Computed values

GaN:Be,Zr (8.33 and 8.33 cat%, respectively), layered hexagonal structure with the layers fixed flat, σ = 0, single SQS configuration, Ga40Be4Zr4N48 / r2SCAN+rVV10 / volume per cation site: 22.43 Å^3 / axial ratio: 1.444
antipolar Pbca phase of HfO2 with Sr and W substituted on 6.25% and 6.25% of the cation sites, respectively, σ = 0, single SQS configuration, Hf28Sr2W2O64 / r2SCAN+rVV10 / volume per cation site: 33.35 Å^3
noncentrosymmetric orthorhombic Pca2₁ polymorph of Hf0.5Zr0.5O2, (101) film, equibiaxial strain 0%, one SQS realization (Hf16Zr16O64), lowest unconstrained path found for polarization switching in 32 f.u. / r2SCAN+rVV10 / volume per cation site at the transition state: 33.33 Å^3 / computed band-gap energy (at the transition state): 4.62 eV
antipolar Pbca phase of Hf0.5Zr0.5O2 with Gd substituted on 12.5% of the cation sites and 3.12% of the O sites vacant for charge compensation, on a (001) polar-phase template at -2% epitaxial strain, in its own energetically favored orientation, one Hf14Zr14Gd4O62 quasirandom configuration / r2SCAN+rVV10 / volume per cation site: 34.08 Å^3 / average in-plane stress (positive = tensile, negative = compressive): -1.9 GPa
wurtzite AlN with C on 4.17% of the anion sites and O on 4.17% of the anion sites, stress-free, Al48C2N44O2 cell, uniform polarization reversal through the layered hexagonal structure / r2SCAN+rVV10 / volume per cation site at the transition state: 19.66 Å^3 / ratio of lattice constants c/a at the transition state: 1.295 / computed band-gap energy (at the transition state): 3.79 eV
polar orthorhombic (Pca21) Hf0.5Zr0.5O2 with Ba on 3.12% of the cation sites and compensating vacancies on 1.56% of the O sites, clamped to the polar phase's (001) plane at -1% biaxial strain, in its own lowest orientation, one quasi-random Zr16Hf15BaO63 cell / r2SCAN+rVV10 / volume per cation site: 33.37 Å^3 / average in-plane stress (positive = tensile, negative = compressive): -4.5 GPa
scandium-doped HfO2 in the polar Pca2_1 phase, Sc on 12.5% of cation sites with compensating V_O on 3.12% of O sites, biaxially strained (-2%) (001) film, single Hf28Sc4O62 SQS, coherent polarization reversal by exchange of the polar and nonpolar spacer layers / r2SCAN+rVV10 / volume per cation site at the transition state: 32.15 Å^3 / computed band-gap energy (at the transition state): 4.38 eV
antipolar Pbca phase of ZrO2 with La substituted on 12.5% of the cation sites and 3.12% of the O sites vacant for charge compensation, on a (111) polar-phase template at +2% epitaxial strain, in its own energetically favored orientation, one Zr28La4O62 quasirandom configuration / r2SCAN+rVV10 / volume per cation site: 35.76 Å^3 / average in-plane stress (positive = tensile, negative = compressive): 5.5 GPa